Task: estimate the DFT (r2SCAN) result for Sn$_3$Pd$_4$Sr$_2$Sb in P$\bar{4}$m2.
Answer: interband ε$_2$ at 3 eV 5.7 and interband ε$_2$ at 5 eV 7.1

Q: What does r2SCAN shifted to the HSE06 gap give for Ag$_2$CaF$_4$ in Cmmm?
A: The refractive index extrapolated to infinite wavelength is 1.59, the electronic dielectric constant is 2.51, the n(589 nm) is 1.61, the birefringence in the long-wavelength limit is 0.024, the birefringence at 589 nm is 0.029 and the reciprocal dispersive power is 35.